DFT results

aqueous [Sn(H2PO4)(OH)3(H2O)2], octahedral, singlet, ligand bound by 1 phosphoryl O, protonated at phosphoryl O ×2; ligand, in any protonation state: phosphate by ωB97M-V/SMD//B3LYP-D4 with no outer waters => Wiberg bond order from Sn to the ligand's phosphoryl O 0.45, lowest Wiberg index between tin and a hydroxo ligand 0.57, maximum Sn–OH Wiberg bond index 0.66, min. Sn–O(aqua) Wiberg bond order (WBO) 0.30, maximum Sn–OH₂ Wiberg bond index 0.31